Computed values

Ba3Ti3O6(BO3)2 [P-62m]
functional: HSE06
computed energy gap: 3.73 eV

TlLu2GaS4 [R-3m]
functional: r²SCAN
electron band mass: 1.10 mₑ

LiIn5Te8 [P-42m]
functional: HSE06
computed energy gap: 1.38 eV

Li2BaAu [P-3m1]
functional: r²SCAN
density: 5.18 g/cc
energy above the convex hull of competing phases: 33 meV/atom
crystal binding energy relative to isolated atoms: 2.54 eV per atom
DOS at the Fermi level: 0.69 per eV per atom